First-principles data

Crystal	Functional	VBO (ZnS − InGaP2) [eV]	CBO (ZnS − InGaP2) [eV]
P63mc ZnS(10-10) [4H polytype] on P-4m2 InGaP2(001) [zincblende (100)]	r2SCAN+rVV10 with HSE06 band edges	-0.944	0.717